Calculated properties

## orthorhombic CdSnMgO3 (Pmm2, orthorhombic)
PBEsol results
average electron effective mass: 0.38 mₑ

## Li2ZrMoO6 (R3), +1.5% shear strain between [11-20] and [0001]
PBE results
remark: doubtful
average electron effective mass: 1.63 mₑ

## monoclinic HfPtS4 (P2/m, monoclinic), under biaxial strain of +0.8% in the (001) plane
PBEsol results
remark: doubtful: the k-points may have missed a band edge, or a crossing of bands
average electron effective mass: 0.45 mₑ

## monoclinic SnSi2O6 (C2, monoclinic), under biaxial strain of -0.8% in the (001) plane
PBE results
average electron effective mass: 0.57 mₑ

## InGaScAlS6 (R3)
PBEsol results
average electron effective mass: 0.39 mₑ

## Mg3In2GeO8 (Cm)
mBJ results
average electron effective mass: 0.41 mₑ

## monoclinic Tl3AlGa2S3Se3 (Cm, monoclinic)
r2SCAN+D3(BJ) results
average electron effective mass: 0.13 mₑ

## carobbiite (potassium fluoride)
optB88-vdW results
average electron effective mass: 0.55 mₑ

## rhombohedral PbSiP2 (R3m, rhombohedral)
PBE results
remark: doubtful: the gap is so narrow that the bands may be inverted
average electron effective mass: 0.32 mₑ

## orthorhombic lanthanum niobate (LaNbO4) (Cmmm, orthorhombic)
PBEsol results
average electron effective mass: 0.77 mₑ

## PbSb2O6-type strontium metaantimonate
PBE results
average electron effective mass: 0.41 mₑ

## cubic BaTiO3 (Pm-3m), +2.4% biaxial strain in the (001) plane
PBEsol results
average electron effective mass: 0.60 mₑ
observed: unstrained BaTiO3 (phase not stated): electron mass 10 m_e (smallest effective mass, slightly oxygen-deficient)

## monoclinic ScAl5N6 (C2/m, monoclinic), +1% [010] uniaxial strain
PBEsol results
average electron effective mass: 0.47 mₑ

## LaYGeI2, freestanding sheet
LDA (VWN) results
average electron effective mass: 0.24 mₑ

## orthorhombic ordered Al2Hf0.5Ti0.5O5 (Amm2, orthorhombic), under biaxial strain of +2.4% in the (001) plane
LAK results
average electron effective mass: 3.83 mₑ

## pyrochlore Lu2Hf2O7 (Fd-3m)
PBE results
average electron effective mass: 0.53 mₑ

## HfSSe, sheet, +1.5% biaxial strain in its plane
LDA results
average electron effective mass: 0.37 mₑ

## monoclinic HfGe3O8 (C2/m, monoclinic)
mBJ results
average electron effective mass: 0.37 mₑ

## trigonal ScYN2 (P3m1, trigonal)
PBE results
average electron effective mass: 0.74 mₑ

## orthorhombic AuGaF4 (Cmmm, orthorhombic)
r2SCAN+D3(BJ)-ATM results
average electron effective mass: 0.63 mₑ

## trigonal CsSbP2O8 (P-3, trigonal)
PBEsol results
average electron effective mass: 1.04 mₑ

## Pb3GeSSe2Te, freestanding sheet
PBEsol results
remark: doubtful
average electron effective mass: 0.14 mₑ

## copper iodide (CuI), freestanding sheet
LDA results
average electron effective mass: 0.33 mₑ

## rhombohedral Mg2SbCl (R3m, rhombohedral)
PBE+D3(BJ) results
average electron effective mass: 0.32 mₑ